DFT results

r2SCAN+rVV10 predicts that amorphous Te37Se22Si21Sb20 (remark: a learned potential made the glass) has a density of 4.595 g/cm³, a Young's modulus of 17.5 GPa, a mean coordination of 2.64, a mean bond length of 2.579 Å and a formation energy of -0.108 eV/atom.
r2SCAN+rVV10 gives amorphous Sb0.6Se0.4 (remark: a learned potential made the glass) a density of 5.696 g/cm³, a Young's modulus of 26.5 GPa, a mean coordination of 2.75, a mean bond length of 2.760 Å and a formation energy of -0.0652 eV/atom.
r2SCAN+rVV10 predicts that amorphous In2O3/WO3-doped SnO2 (17 mol% In2O3 and 7 mol% WO3) (remark: a learned potential made the glass) has a density of 6.768 g/cm³, a Young's modulus of 113 GPa, a mean coordination of the cations of 5.79, a mean bond length of 2.079 Å and a formation energy of -1.80 eV/atom.
r2SCAN+rVV10 predicts that amorphous Al70Ti25Hf5 oxide (remark: a learned potential made the glass) has a density of 3.730 g/cm³, a Young's modulus of 152 GPa, a mean coordination of the cations of 4.96, a mean bond length of 1.868 Å and a formation energy of -3.26 eV/atom.
r2SCAN+rVV10 gives amorphous SnO2-ZnO-WO3 (29 mol% ZnO and 15 mol% WO3, balance SnO2) (remark: a learned potential made the glass) a density of 6.481 g/cm³, a Young's modulus of 108 GPa, a mean coordination of the cations of 5.42, a mean bond length of 2.017 Å and a formation energy of -1.81 eV/atom.
r2SCAN+rVV10 gives amorphous Hf82Al10Mg8 oxynitride with 5% N (remark: a learned potential made the glass) a density of 8.698 g/cm³, a Young's modulus of 146 GPa, a mean coordination of the cations of 6.05, a mean bond length of 2.080 Å and a formation energy of -3.52 eV/atom.
r2SCAN+rVV10 predicts that amorphous Ga19Se81 (remark: a learned potential made the glass) has a density of 4.430 g/cm³, a Young's modulus of 18.0 GPa, a mean coordination of 2.55, a mean bond length of 2.401 Å and a formation energy of -0.220 eV/atom.
r2SCAN+rVV10 gives amorphous Hf0.73Si0.15Al0.12O0.91N0.69 (remark: a learned potential made the glass) a density of 8.335 g/cm³, a Young's modulus of 155 GPa, a mean coordination of the cations of 5.41, a mean bond length of 2.057 Å and a formation energy of -2.66 eV/atom.